Simulation summary

Formula	Symmetry	System	Functional	Remark	Result	experiment
Mg6SeSTe4	Cm	-	LAK	-	direction-averaged hole mass mh (harmonic mean) 0.377 m0	-
(11-20) ZrTaN2 surface	P-6m2, No. 187	film thickness 7.7 Å	PBE	-	density of states within about 0.2 eV of the Fermi energy 0.596 states/eV per atom	-
LaSO	Cmce	(110) surface, 13.4 Å film	PBEsol+D3(BJ)	-	conduction band minimum below the vacuum level 1.89 eV	-
C40 chromium disilicide	P6_222, No. 180	rhenium at the chromium position (Re_Cr), 1/9 substitution	PBEsol	doubtful: the moment doesn't fit the electron count, so bands are partly filled on this k-mesh	M_tot per cell 0.842 Bohr magnetons; largest on-site spin moment 0.200 Bohr magnetons	-
Bi3SbS2TeSe3	Cm	-	HSE06@PBE	-	calculated minimum direct band gap 0.609 eV	-
GaBP2	R3m	(11-20) surface, 7.0 Å film	LDA	-	surface formation energy 0.90 J m-2	-
MoGeSi	Cmmm	(010) surface, 12.1 Å film	PBE	-	surface formation energy 1.65 J m-2	-
(100) ordered Ta0.5Nb0.5N surface	Imm2, No. 44	film thickness 5.8 Å	PET-OMAD-S (machine-learned potential)	-	surface formation energy 3.29 J m-2	-
ilmenite-type ZnTiO3	R-3	(0001) surface, 18.4 Å film	PBEsol	-	ionization potential (IP) 6.47 eV	-
chromium(II) bromide	C2/m, No. 12	sheet, 4-layer stack	HSE06	not the ground state; doubtful: the step to a band edge, which was taken from another method's bands, may not hold here	calculated band-gap energy 2.67 eV	-
InGa2AlAs4	Pm, No. 6	neutral arsenic vacancy (V_As) (next to 3 Ga and 1 In), supercell size: 32 atoms, reference: pure elements	PBE+D3(BJ)	doubtful: it includes the strain energy of another functional's geometry	ΔEf 2.58 eV	-
(001) TiRuGe surface	P4/nmm, No. 129	film thickness 6.1 Å	PBE	doubtful: it includes the strain energy of another functional's geometry	surface formation energy 0.91 J m-2	-
CdSnS3	R3m, No. 160	sheet, 2-layer stack	PBE+D3(BJ)	doubtful	WF 6.66 eV	-
ZrWC2	P-6m2, No. 187	-	PBEsol	-	elastic stiffness constant C33 629.7 GPa; elastic stiffness constant C44 125.4 GPa	-
(0001) β-germanium nitride surface	P6_3/m, No. 176	film thickness 4.6 Å	LDA	-	ionization potential (IP) 6.27 eV	-
Ba3In2O6	I4/mmm	(101) surface, 8.2 Å film	vdW-DF2	-	conduction band minimum below the vacuum level 3.50 eV	-
(101) bismuth oxyselenide surface	I4/mmm, No. 139	film thickness 7.4 Å	PBE+D3(BJ)	-	conduction band minimum below the vacuum level 3.05 eV	-
(001) CrB-type HfNi surface	-	film thickness 4.1 Å	PBE	-	surface formation energy 1.90 J m-2	-
CuAuSn	I4/mmm, No. 139	neutral gold-on-copper antisite defect (Au_Cu), periodic cell with 30 atoms	LDA	-	density of states within about 0.4 eV of the Fermi energy 0.293 states/eV per atom	-
CdGe2I6	P-3m1	Sb substituting for Ge, 1 in 8	rev-vdW-DF2	-	a-axis lattice constant 4.278 angstrom; length of lattice vector c 20.64 angstrom; average distance from the dopant site to its 6 nearest neighbors 3.129 angstrom; per-atom volume change ΔV/V0 1.212 %	-
TaPtSe4	P-3m1	Fe substituting for Pt, 1 in 4	PET-OMat-S (machine-learned potential)	doubtful: it includes the strain energy of another functional's geometry	substitution energy E_sub 0.48 eV	-
(0001) silver surface	R-3m, No. 166	film thickness 14.2 Å	PBEsol	-	WF 4.63 eV	Ag (Fm-3m): work function = 4.26 eV (flagged relatively uncertain, photoemission)
Sc4InN5	Immm	(010) surface, 4.5 Å film	r2SCAN	-	conduction band minimum below the vacuum level 2.50 eV	-
(010) GaAl2Sb3 surface	Imm2, No. 44	film thickness 19.6 Å	r2SCAN	-	calculated minimum direct band gap 1.372 eV	-